Computed values

r²SCAN+U predicts that KCuPO4 (Pbca, No. 61) has an electric field gradient Vzz at K of -1.82 ×10²¹ V/m², a ηQ(K) of 0.87, a magnitude of e²qQ/h at the K site of 2.66 MHz, a highest-frequency K NQR line of 1.49 MHz, an electric field gradient Vzz at Cu of -10.8 ×10²¹ V/m² and a ηQ(Cu) of 0.34.
DFT-r2SCAN predicts that SrMg3Ag2 (P6/mmm) has a ΔEf of -0.2 eV atom⁻¹.
DFT-r2SCAN gives CaBiGa2O6 (calcium bismuth gallium oxide) (R3, No. 146) a V/N of 12 Å3/atom.
DFT-r2SCAN gives LaMgCu10 intermetallic (Pmmm, No. 47) a bandwidth of hyperbolic dispersion of 0.00 eV and a mean interband ε″ (800–2500 nm) of 54.
DFT-HSE06 predicts that PbAuF5 (lead gold fluoride) (C2/c, No. 15) has a computed energy band gap of 2.7 eV.
GW (G0W0 from r²SCAN) predicts that SiO2 (P6222, No. 180) has a computed energy band gap of 9.5 eV. As measured, SiO2 (phase not stated) has a band gap of 9.0 eV (300 K).
DFT-r2SCAN gives Y3Pd2Ag3 (P-62m) a bare plasma frequency ωpl of 3.83 eV, an rms electron group velocity at EF of 4.21 ×10⁵ m/s, an electrical resistivity times electron MFP of 15.7 ×10⁻¹⁶ Ω m², an ωp,min of 3.57 eV, a highest plasma frequency ωp in any direction of 3.95 eV and a figure of merit ρλ along the optimal transport axis of 15.3 ×10⁻¹⁶ Ω m².
DFT-r2SCAN predicts that La2Au3InAl4 (P-4m2) has a bare plasma frequency ωpl of 4.58 eV, an rms electron group velocity at EF of 6.66 ×10⁵ m/s, an electrical resistivity times electron MFP of 16.7 ×10⁻¹⁶ Ω m², an ωp,min of 3.12 eV, a highest plasma frequency ωp in any direction of 5.16 eV and a figure of merit ρλ along the optimal transport axis of 13.3 ×10⁻¹⁶ Ω m².
r²SCAN+rVV10 shifted to the HSE06 gap gives antifluorite Rb2S (Fm-3m) a static index of refraction (electronic only) of 1.78, an optical dielectric constant of 3.16, a real part of the complex refractive index at 589 nm of 1.85, an Abbe number Vd of 13, a direct absorption onset at α = 1 μm⁻¹ of 3.39 eV and a computed absorption edge offset above Eg of 0.41 eV.
DFT-HSE06 predicts that C2H8N5O3P (P21/c) has a computed energy band gap of 5.4 eV.
r²SCAN+rVV10 gives CsNpTeSe (R3m, No. 160) a V/N of 37 Å3/atom.
r²SCAN+rVV10 gives K2MgBr2Cl2 (I4/mmm) a V/N of 28 Å3/atom.
r²SCAN+rVV10 predicts that Ca11AlSb9 (calcium aluminum antimonide) (Iba2, No. 45) has an electron effective mass of 1.30 m_0.
r²SCAN+U gives Ba3Mn2ZrO9 (barium manganese zirconium oxide) (P63/mmc, No. 194) an average spin moment ms per Mn site including the moments it induces of 3 μB.
r²SCAN+rVV10 shifted to the HSE06 gap predicts that Rb2NpPuBr8 (rubidium neptunium plutonium bromide) (P-1, No. 2) has a computed absorption edge offset above Eg of 0.16 eV, a direct absorption onset at α = 10 μm⁻¹ of 4.13 eV, a coefficient of direct absorption for 589 nm light of 0.00 per μm and a maximum theoretical PV efficiency for a 0.5-micrometer-thick absorber (direct absorption only) of 2.9 %.
r²SCAN+U predicts that Li2BaCoO4 (lithium barium cobalt oxide) (I-42m, No. 121) has a V/N of 13 Å3/atom.
r²SCAN+rVV10 predicts that Rb4Ac3BiS8 (R-3m) has a distance to the convex hull of 7 meV per atom, an atomization energy per atom of 4.49 eV atom⁻¹, a ρ_calc of 4.91 g/cc and a formation energy with SOC of -1.841 eV atom⁻¹.
r²SCAN+rVV10 gives Np2O3Cl4 (P-1, No. 2) a hole effective mass along a direction 13° from [011] of 5.4 m_0 and a hole effective mass along a direction 14° from [101] of 36 m_0.
r²SCAN+rVV10 gives Ba3Pd2As3 (barium palladium arsenide) (Cmcm, No. 63) a Re εr at 633 nm wavelength of 7.4 and an imaginary part of the dielectric function at 633 nm of 11.
r²SCAN+rVV10 predicts that LiTlThCl6 (lithium thallium thorium chloride) (P-31c, No. 163) has an average Bader volume per Li atom of 3.7 Å3, an average Bader volume per Tl atom of 32.5 Å3, an average Bader volume per Th atom of 20.2 Å3 and an average Bader volume per Cl atom of 34.8 Å3.
DFT-r2SCAN gives V8Al4CN3 (P-3m1, No. 164) a ΔEf of -0.8 eV atom⁻¹.
r²SCAN+rVV10 predicts that Cs2PaI2Cl4 (I4/mmm, No. 139) has a magnetic moment per atom of 0.1 μB per atom.
DFT-r2SCAN gives Sr2CaTaO6 (strontium calcium tantalum oxide) (P21/c, No. 14) a magnitude of e²qQ/h at the Ca site of 1.27 MHz, a highest-frequency Ca NQR line of 0.259 MHz, an electric field gradient Vzz at Ta of -4.51 ×10²¹ V/m², a ηQ(Ta) of 0.99, a magnitude of e²qQ/h at the Ta site of 346 MHz and a highest-frequency Ta NQR line of 66.2 MHz.
r²SCAN+rVV10 gives LiIn2NpCl6 (lithium indium neptunium chloride) (C2/m, No. 12) an electron effective mass of 2.00 m_0.
DFT-r2SCAN predicts that InRhSbO6 (P-31c, No. 163) has a 5s orbital population per Sb atom (occupied states) of 0.7, a normalized first moment of the occupied Sb 5s projected density of states about EF of -8.56 eV, a 5p orbital population per Sb atom (occupied states) of 1.0, a normalized first moment of the occupied Sb 5p projected density of states about EF of -5.55 eV, a 2p orbital population per O atom (occupied states) of 4.9 and a normalized first moment of the occupied O 2p projected density of states about EF of -3.58 eV.
r²SCAN+rVV10 gives C19H10BrCl3O (P-1, No. 2) an electron effective mass of 4.30 m_0.
DFT-r2SCAN gives Cs4Mo5O15(P2O7) (C2221) a Bader partial charge averaged over Cs sites of 0.93 e, a Bader partial charge averaged over Mo sites of 2.78 e, a Bader partial charge averaged over P sites of 3.88 e and a Bader partial charge averaged over O sites of -1.15 e.
DFT-r2SCAN predicts that HfWCr4 intermetallic (F-43m, No. 216) has a Fermi-level density of states of 0.80 per eV per atom.
DFT-r2SCAN gives Zr5Ir2In4 intermetallic (Pbam, No. 55) a ΔEf of -0.7 eV atom⁻¹.
DFT-r2SCAN predicts that La8MgAl7O24 (lanthanum magnesium aluminum oxide) (Pm-3m, No. 221) (remark: metallic, and in good metals electrons carry most of the heat) has a B/G ratio of 1.81, a speed of sound (longitudinal) of 7.37 km/s, a transverse sound velocity of 4.16 km/s, an average acoustic velocity of 4.63 km/s, a Debye characteristic temperature of 619 K and a theoretical minimum κL of 1.8 W/(m·K).
r²SCAN+rVV10 gives CsInBiH (cesium indium bismuth hydride) (P3m1, No. 156) an electron effective mass of 0.04 m_0.
DFT-r2SCAN gives Th6Mn23 (Fm-3m) an elastic stiffness constant C11 of 137 GPa, an elastic stiffness constant C12 of 33.7 GPa and an elastic stiffness constant C44 of 52.7 GPa.